DFT results

We ran PBE+rVV10L on MgZnO2 (P-4m2) (-1% biaxial strain in the (100) plane) and found that its mh* (harmonic average over directions) is 0.806 m₀, its energy difference ΔE with respect to the unstrained lattice is 1.700 meV per atom and its mean in-plane stress σ∥ (positive = tensile) is -2.086 GPa.